Compound; Symmetry; experiment; Theory; K_0 [GPa]
face-centered cubic Ir; -; bulk modulus 360 GPa (fcc, powder, 298 K, XRD compression EoS fit); LDA; 405
spinel Al2MgS4; -; -; PBEsol; 85
InAg3; No. 187; -; PET-OMAD-S (machine-learned potential); 89
Au7V; No. 225; -; PET-OMat-S (machine-learned potential); 131
CdAg2Mg; No. 225; -; PBE; 71
Sn3Na; No. 221; -; PBEsol; 44
WHfN2; No. 44; -; PET-OMat-S (machine-learned potential); 301
SiGe; No. 194; -; GFN1-xTB (tight binding); 104
CdHgSTe; P4/mmm; -; PET-MAD-S 1.6 (machine-learned potential); 62
β-GaN; -; GaN (wurtzite, P63mc): bulk modulus 210 GPa (Brillouin scattering); PBEsol; 185
Ca2K2AsSb; No. 99; -; PET-OMAD-S (machine-learned potential); 20
InAlAsBi; No. 156; -; PET-MAD-S 1.6 (machine-learned potential); 50
CdSnO3; R32; CdSnO3 (phase not stated): bulk modulus 185 GPa; PBE+D3; 140
CdHg4S4Te; R3m; -; MACE-MPA-0 (machine-learned potential); 43
As2SeTe2; No. 166; -; PBE+D3(BJ); 44
Hf2CaBaO6; No. 225; -; SevenNet-0 (machine-learned potential); 166